When the etch step F2(g) → F (on a further Si) + F (on the site's neighbour Si), with the surface's Si-Si parted (the first reaction of F2 near the Si-Si chain bond of (*Si)(*SiF)2SiF) on F-Si(110) surface with each top Si atom singly terminated (1.25 nm² supercell) is calculated with transition-state theory on RPBE//r²SCAN+rVV10 (remark: r2SCAN+rVV10 missed its lab check on barriers; a lower path may exist; another bond may react more easily), the log10 of the elementary-step rate per free surface site in s⁻¹ from the gas at p = 1 Torr and T = 25 °C is -2.0, the log10 of the elementary-step rate per free surface site in s⁻¹ from the gas at p = 1 Torr and T = 250 °C is 0.4 and the log10 of the elementary-step rate per free surface site in s⁻¹ from the gas at p = 1 Torr and T = 600 °C is 1.9.
We ran transition-state theory on rev-vdW-DF2//r²SCAN+rVV10 on the reaction O-VO(OiPr)2* + H → O-VO(OiPr)* + iPrOH (ligand's removal by a hydrogen atom; following O-H* + VO(OiPr)3 → O-VO(OiPr)2* + iPrOH; the grafted V is bonded to one O of the surface) on α-cristobalite SiO₂(101) surface with a single-silanol density of 4.9 nm⁻² (surface cell area 1.63 nm²) (remark: not checked against measurements) and found that its common logarithm of the barrier-crossing frequency per free site, in s⁻¹, from the gas at 1 Torr and 100 °C is 4.2, its common logarithm of the barrier-crossing frequency per free site, in s⁻¹, from the gas at 1 Torr and 200 °C is 4.4, its common logarithm of the barrier-crossing frequency per free site, in s⁻¹, from the gas at 1 Torr and 300 °C is 4.6 and its common logarithm of the barrier-crossing frequency per free site, in s⁻¹, from the gas at 1 Torr and 400 °C is 4.7.
We ran transition-state theory on HSE06-D3(BJ)//r²SCAN+rVV10 with a ωB97M-V cluster correction on the reaction Si2Cl6(g) → Si2Cl5* + Cl* (dissociative adsorption) at two bonded surface atoms (bare Ge and bare Ge) on otherwise H-covered Ge(110) (1.36 nm² cell) (remark: r2SCAN+rVV10 missed its lab check on barriers) and found that its common logarithm of the barrier-crossing frequency per free site, in s⁻¹, from the gas at 1 Torr and 300 °C is -0.4, its common logarithm of the barrier-crossing frequency per free site, in s⁻¹, from the gas at 1 Torr and 400 °C is -0.3, its common logarithm of the barrier-crossing frequency per free site, in s⁻¹, from the gas at 1 Torr and 500 °C is -0.2, its log10 of the rate coefficient in s⁻¹ for crossing the barrier out of the adsorbed state at 300 °C is 6.9, its log10 of the rate coefficient in s⁻¹ for crossing the barrier out of the adsorbed state at 400 °C is 7.6 and its log10 of the rate coefficient in s⁻¹ for crossing the barrier out of the adsorbed state at 500 °C is 8.2.